Calculated properties

Q: What does DFT (PBEsol) give for GeSi2 (P-3m1, trigonal) (+2% (0001) biaxial strain, out-of-plane dimension fixed)?
A: The min. optical phonon freq. at Γ (imag. as negative) is 67.32 cm^-1.

Q: What does PET-OMat-S (machine-learned potential) give for MoTa2VSi8 (P4/mmm, tetragonal)?
A: The min. optical phonon freq. at Γ (imag. as negative) is 84.41 cm^-1.

Q: What does SevenNet-0 (machine-learned potential) give for BaFe2SnO6 (R3)?
A: The min. optical phonon freq. at Γ (imag. as negative) is 106.8 cm^-1.

Task: estimate the PET-MAD-S 1.6 (machine-learned potential) result for TiWC (P3m1) (at 5 GPa).
Answer: min. optical phonon freq. at Γ (imag. as negative) 177.6 cm^-1

Task: estimate the r²SCAN+D4 result for orthorhombic silicon disulfide (under biaxial strain of +0.8% in the (001) plane).
Answer: min. optical phonon freq. at Γ (imag. as negative) 72.79 cm^-1, one-third of the trace of the high-frequency dielectric tensor 3.800 and mean long-wavelength refractive index 1.949

Q: What does MACE-MPA-0 (machine-learned potential) give for rutile TiO2 (P42/mnm)?
A: The min. optical phonon freq. at Γ (imag. as negative) is -111.8 cm^-1.

Q: What does DFT (PBE) give for InAlAsBi (R3m, rhombohedral) (constrained to the InAlAsSb lattice)?
A: The min. optical phonon freq. at Γ (imag. as negative) is 34.21 cm^-1.

Task: estimate the GFN1-xTB (tight binding) result for ordered Sn0.0625Ge0.0625Si0.875 (P-42m, tetragonal).
Answer: min. optical phonon freq. at Γ (imag. as negative) 68.21 cm^-1

Task: estimate the DFT (PBE) result for titanium monosilicide (Cmmm, orthorhombic) ([010] axis strained uniaxially by +2%).
Answer: min. optical phonon freq. at Γ (imag. as negative) 108.2 cm^-1

Q: What does DFT (LDA) give for 1T-ZrSe2 (P-3m1) (on the lattice of SnSe2)?
A: The min. optical phonon freq. at Γ (imag. as negative) is 115.9 cm^-1.

Q: What does PBE+D3(BJ) give for CaRb2H2Cl2 (P4/mmm, tetragonal)?
A: The min. optical phonon freq. at Γ (imag. as negative) is 41.43 cm^-1, the one-third of the trace of the high-frequency dielectric tensor is 2.526, the mean long-wavelength refractive index is 1.589 and the birefringence Δn (ne − no) is -0.075.

Q: What does PET-OMat-S (machine-learned potential) give for ordered AlP0.25Sb0.75 (Pmm2, orthorhombic) (under biaxial strain of +1% in the (001) plane)?
A: The min. optical phonon freq. at Γ (imag. as negative) is 60.59 cm^-1.

Task: estimate the PET-OMAD-S (machine-learned potential) result for AgMo (Cmmm, orthorhombic) (+2% [001] uniaxial strain, lateral dimensions fixed).
Answer: min. optical phonon freq. at Γ (imag. as negative) 57.32 cm^-1

Q: What does DFT (PBEsol) give for α-titanium ([0001]–[1-100] shear strain: +5.4%)?
A: The min. optical phonon freq. at Γ (imag. as negative) is 122.7 cm^-1.

Task: estimate the PET-OMat-S (machine-learned potential) result for Al2Li3Pd3 (Pmm2, orthorhombic).
Answer: min. optical phonon freq. at Γ (imag. as negative) 82.83 cm^-1

Q: What does MACE-MPA-0 (machine-learned potential) give for ordered Zr0.6Ti0.4O2 (I4/mmm, tetragonal)?
A: The min. optical phonon freq. at Γ (imag. as negative) is -159.4 cm^-1.

Q: What does DFT (PBEsol) give for ZnCd2MgO4 (P3m1, trigonal)?
A: The min. optical phonon freq. at Γ (imag. as negative) is 35.52 cm^-1.

Task: estimate the PET-OMat-S (machine-learned potential) result for hcp cobalt (P63/mmc, hexagonal) (under biaxial strain of +0.8% in the (0001) plane).
Answer: min. optical phonon freq. at Γ (imag. as negative) 151.3 cm^-1

Q: What does DFT (PBE) give for zinc germanium nitride (R3m, rhombohedral)?
A: The min. optical phonon freq. at Γ (imag. as negative) is 119.5 cm^-1.

Q: What does DFT (r2SCAN) give for Al3NP2 (I-4m2)?
A: The min. optical phonon freq. at Γ (imag. as negative) is 141.2 cm^-1.

Task: estimate the PET-OMAD-S (machine-learned potential) result for ZnPb2S2Se (P3m1, trigonal).
Answer: min. optical phonon freq. at Γ (imag. as negative) 39.94 cm^-1

Q: What does MACE-MPA-0+D3(BJ) (machine-learned potential) give for LaScSi2O7 (C2)?
A: The min. optical phonon freq. at Γ (imag. as negative) is 79.87 cm^-1.

Task: estimate the DFT (PBE) result for Ga2InNAs2 (P3m1, trigonal).
Answer: min. optical phonon freq. at Γ (imag. as negative) 43.49 cm^-1

Q: What does PET-OMat-S (machine-learned potential) give for hcp Re (P63/mmc) (-1.6% uniaxial strain along [1-100])?
A: The min. optical phonon freq. at Γ (imag. as negative) is 107.2 cm^-1.